Q: What does HSE06 with spin-orbit coupling give for PdSiS in Pca2₁?
A: The calculated band gap is 0.84 eV.

Task: estimate the DFT-PBEsol result for In₂TeSe₂ in Cc.
Answer: formation energy -0.40 eV/atom

Q: What does a learned potential, quasi-harmonic to first order, on a structure that the potential relaxed and DFT didn't give for MgRh₅Hg₂B₂ in P4/mbm?
A: The thermal expansion along c at 300 K by a learned potential is 10.5 10⁻⁶/K.

Q: What does DFT-r2SCAN give for α-CuGaO₂?
A: The density-of-states mass of the electrons is 0.50 mₑ, the electron mass in the lightest direction is 0.409 mₑ, the electron mass in the heaviest direction is 0.564 mₑ, the electrons' distance to the next band at their edge is 4.18 eV, the density-of-states mass of the holes is 14.44 mₑ and the hole mass in the lightest direction is 1.65 mₑ.

Task: estimate the DFT-r2SCAN result for Cs₂GeP₂O₇ in Pba2.
Answer: density 3.96 g/cm³, energy above competing phases 50 meV/atom and cohesive energy 4.88 eV/atom

Task: estimate the DFT-r2SCAN result for NaLiZnO₂ in P3m1.
Answer: calculated band gap 2.31 eV

Task: estimate the DFT-r2SCAN result for LuMgPdPt in F-43m.
Answer: net magnetic moment 0.00 μB/atom

Measurements on BaGe2As2 (P42mc) find a density of 5.37 g/cm³ (single crystal, measured density).
Q: What does r²SCAN+rVV10 give for BaGe₂As₂ in P4₂mc?
A: The density is 5.43 g/cm³, the energy above competing phases is -18 meV/atom and the cohesive energy is 3.93 eV/atom.

Q: What does DFT-HSE06 give for vacancy-ordered double perovskite Cs2GeCl6 in Fm-3m (remark: without LO-TO splitting)?
A: The highest zone-center phonon frequency is 309 cm-1.

Q: What does r²SCAN+U give for O2-type LiCoO₂?
A: The net magnetic moment is 0.00 μB/atom.

Task: estimate the DFT-r2SCAN result for Co₂ZnSi in Fm-3m.
Answer: volume 10.8 Å³/atom

Q: What does r²SCAN+rVV10 give for CaB₃C₃ in P-62m?
A: The volume is 11.9 Å³/atom.

Task: estimate the DD-r²SCANH with spin-orbit coupling result for CsIO₂ in Amm2.
Answer: excess of the least direct gap over the band gap by DD-r2SCANH 1.07 eV

Task: estimate the r²SCAN+D4, averaged at 300 K result for YBi₂O₄I in P4/mmm.
Answer: mean hole mass 0.81 mₑ

Q: What does r²SCAN with independent particles and r²SCAN's gap give for Tl2SiF6 in Fm-3m (gap: own, wavelength: 589, thickness: 500)?
A: The electronic permittivity by independent particles is 2.81.

Q: What does DFT-HSE06 give for Rb₄ThO₄ in C2/m?
A: The calculated least direct gap is 2.54 eV.